First-principles data

Within scalar-relativistic PBE0, an isolated neutral Lu–Re atom pair (lowest state found, head-on (180° c.m. scattering), c.m. energies) (remark: not checked against measurements) is found to have a closest-approach distance at 300 eV of 0.970 angstrom, a closest-approach distance at 1000 eV of 0.751 angstrom and a closest-approach distance at 3000 eV of 0.573 angstrom.